{"formula": "Cu2HfSe3", "sg": "P21/m, No. 11", "case": "ultrathin sheet, 1 ML", "xc": "r2SCAN+D3(BJ)-ATM", "valence band maximum below the vacuum level [eV]": 4.9}
{"formula": "Sr2TeH2", "sg": "I4/mmm, No. 139", "case": "(100)-oriented surface, 8.2 Å thick", "xc": "N12-SX", "valence band maximum below the vacuum level [eV]": 2.6}
{"formula": "Cs2ThI6", "sg": "P-3m1, No. 164", "case": "(10-10)-oriented surface, 14.5 Å thick", "xc": "HISS+SOC", "valence band maximum below the vacuum level [eV]": 6.4}
{"formula": "In4PAs3", "sg": "Cm", "case": "(010) surface, 8.5 Å film", "xc": "DFT-PBEsol", "valence band maximum below the vacuum level [eV]": 5.0}
{"formula": "Na3GaI4", "sg": "I4/mmm, No. 139", "case": "(100)-oriented surface, 12.8 Å thick", "xc": "HSE12", "valence band maximum below the vacuum level [eV]": 5.5}
{"formula": "Ba2Se3", "sg": "P-1, No. 2", "case": "(010)-oriented surface, 9.8 Å thick", "xc": "optB88-vdW", "valence band maximum below the vacuum level [eV]": 3.9}
{"formula": "Ba2SrAl2As4", "sg": "C2/m, No. 12", "case": "(010)-oriented surface, 6.2 Å thick", "xc": "DFT-PBEsol", "valence band maximum below the vacuum level [eV]": 3.3}
{"formula": "Cd4S3Te", "sg": "Cm, No. 8", "case": "(010)-oriented surface, 6.4 Å thick", "xc": "DFT-PBEsol", "valence band maximum below the vacuum level [eV]": 5.8}
{"formula": "Al4AsSb3", "sg": "P3m1", "case": "(11-20) surface, 8.5 Å film", "xc": "DFT (LDA)", "valence band maximum below the vacuum level [eV]": 5.2}
{"formula": "TaIrO4", "sg": "C2/m", "case": "(100) surface, 11.9 Å film", "xc": "r2SCAN+D3(BJ)-ATM", "valence band maximum below the vacuum level [eV]": 6.6}
{"formula": "TiS3", "sg": "Cmcm", "case": "sheet, 1 layer", "xc": "DFT (LDA)", "valence band maximum below the vacuum level [eV]": 5.3}
{"formula": "Ca3N2", "sg": "P-3m1, No. 164", "case": "(11-20)-oriented surface, 9.6 Å thick", "xc": "r2SCAN+rVV10", "valence band maximum below the vacuum level [eV]": 3.0}
{"formula": "ZnPbF6", "sg": "R-3, No. 148", "case": "(11-20)-oriented surface, 13.1 Å thick", "xc": "DFT-r2SCAN", "valence band maximum below the vacuum level [eV]": 9.5}
{"formula": "SrSnS2", "sg": "P21/m, No. 11", "case": "(010)-oriented surface, 10.4 Å thick", "xc": "HISS", "valence band maximum below the vacuum level [eV]": 4.2}
{"formula": "CaMnF6", "sg": "C2/m, No. 12", "case": "(010)-oriented surface, 11.4 Å thick", "xc": "r2SCAN+rVV10", "valence band maximum below the vacuum level [eV]": 8.3}
{"formula": "ScPoBr", "sg": "Pmmn, No. 59", "case": "ultrathin sheet, 1 ML", "xc": "BEEF-vdW", "valence band maximum below the vacuum level [eV]": 5.1}
{"formula": "ScInMnSe3", "sg": "Cmcm", "case": "(110) surface, 7.4 Å film", "xc": "DFT-r2SCAN", "remark": "not the ground state", "valence band maximum below the vacuum level [eV]": 4.7}
{"formula": "Rb2MgHF3", "sg": "Immm, No. 71", "case": "(100)-oriented surface, 10.1 Å thick", "xc": "DFT-PBEsol", "valence band maximum below the vacuum level [eV]": 4.6}
{"formula": "NaIBr2", "sg": "P63/mmc", "case": "(11-20) surface, 4.6 Å film", "xc": "DFT (LDA)", "valence band maximum below the vacuum level [eV]": 6.4}
{"formula": "In3GaTe4", "sg": "R-3m", "case": "(11-20) surface, 4.3 Å film", "xc": "DFT-r2SCAN", "valence band maximum below the vacuum level [eV]": 5.4}
{"formula": "AcLaS4", "sg": "Cm", "case": "(010) surface, 10.3 Å film", "xc": "DFT-r2SCAN", "valence band maximum below the vacuum level [eV]": 4.9}
{"formula": "Ga3Al2P3Sb2", "sg": "R3m, No. 160", "case": "(11-20)-oriented surface, 4.0 Å thick", "xc": "DFT-r2SCAN", "valence band maximum below the vacuum level [eV]": 5.6}
{"formula": "MgHg4SeTe4", "sg": "Imm2, No. 44", "case": "(100)-oriented surface, 6.8 Å thick", "xc": "DFT-r2SCAN", "valence band maximum below the vacuum level [eV]": 5.1}
{"formula": "Pb3S2Se", "sg": "Immm, No. 71", "case": "(100)-oriented surface, 4.2 Å thick", "xc": "DFT (LDA)", "valence band maximum below the vacuum level [eV]": 5.0}